DFT results

K3Zn2F7 (I4/mmm, No. 139) by DFT-PBEsol => onset energy of strong light absorption (abs. coeff. 10/μm) 5.971 eV, R at 589 nm 4.456 %, n at 589 nm 1.535, k at 589 nm 0.000, n at 193 nm 1.766, k at 193 nm 0.245
BaCu2GeS4 (I-42m, No. 121) by DFT (r2SCAN) => onset energy of strong light absorption (abs. coeff. 10/μm) 2.251 eV, R at 589 nm 28.66 %, n at 589 nm 3.290, k at 193 nm 1.416
HfGeO4 (I41/a), +2.4% biaxial strain in the (110) plane by hybrid DFT (HSE06) => onset energy of strong light absorption (abs. coeff. 10/μm) 6.343 eV, R at 589 nm 11.10 %, n at 589 nm 1.999, k at 589 nm 0.000, n at 193 nm 2.607, k at 193 nm 0.203
AgAlO2 (P63/mmc) by MS0 => onset energy of strong light absorption (abs. coeff. 10/μm) 2.978 eV, R at 589 nm 19.88 %, n at 589 nm 2.609, k at 589 nm 0.000, n at 193 nm 0.816, k at 193 nm 1.028
ordered Ti0.5Zr0.5O2 (C2/m, No. 12), uniaxial strain ε = +3% along [001] by DFT-PBEsol => onset energy of strong light absorption (abs. coeff. 10/μm) 3.477 eV, R at 589 nm 17.90 %, n at 589 nm 2.467, k at 589 nm 0.000, n at 193 nm 1.997, k at 193 nm 1.166; vs expt.: Ti0.5Zr0.5O2 (Pbcn): refractive index = 2.2 (film, at 500 nm)
PbGe2Si5 (Pmm2) by B1WC => onset energy of strong light absorption (abs. coeff. 10/μm) 2.206 eV, R at 589 nm 39.98 %, n at 589 nm 4.410, k at 589 nm 0.354, n at 193 nm 1.155, k at 193 nm 2.977
ilmenite-type zinc tin trioxide (R-3, No. 148) by B3LYP => onset energy of strong light absorption (abs. coeff. 10/μm) 4.770 eV, R at 589 nm 10.20 %, n at 589 nm 1.939, k at 589 nm 0.000, n at 193 nm 2.172, k at 193 nm 0.386
8H-carborundum, +3.6% shear deformation between [11-20] and [1-100] by DFT-PBEsol => onset energy of strong light absorption (abs. coeff. 10/μm) 4.475 eV, R at 589 nm 22.95 %, n at 589 nm 2.839, k at 589 nm 0.000, n at 193 nm 3.929, k at 193 nm 2.137; vs expt.: unstrained SiC (α, P63mc): refractive index = 2.68
SbInO3 (Pnma) by DFT-PBEsol => onset energy of strong light absorption (abs. coeff. 10/μm) 2.478 eV, R at 589 nm 24.32 %, n at 589 nm 2.945, k at 589 nm 0.049, n at 193 nm 1.914, k at 193 nm 1.806
MgAl2SiO6 (P-3m1) by HSE06+D3(BJ) => onset energy of strong light absorption (abs. coeff. 10/μm) 7.635 eV, R at 589 nm 6.294 %, n at 589 nm 1.670, k at 589 nm 0.000, n at 193 nm 1.839, k at 193 nm 0.070
AuAl3In2Se8 (P-4), on the lattice of AgAl3In2Se8 by GW (G0W0@HSE06) => onset energy of strong light absorption (abs. coeff. 10/μm) 3.364 eV, R at 589 nm 22.13 %, n at 589 nm 2.775, k at 589 nm 0.065, n at 193 nm 2.614, k at 193 nm 1.511
silver tetracyanoborate (P-43m, No. 215), (001) in-plane biaxial strain of +0.8% by DFT-PBEsol => onset energy of strong light absorption (abs. coeff. 10/μm) 4.181 eV, R at 589 nm 7.995 %, n at 589 nm 1.788, k at 589 nm 0.000, n at 193 nm 2.071, k at 193 nm 0.127